1. BaIr2Cu (space group R3m), under biaxial strain of -1.2% in the (0001) plane: DFT-PBEsol (remark: without LO-TO splitting) highest-frequency Γ mode without LO–TO splitting 233 cm^-1
2. YFCl2 (space group P6_3/mmc), at the lattice parameters of YFBr2: DFT (LDA) (remark: without LO-TO splitting) highest-frequency Γ mode without LO–TO splitting 392 cm^-1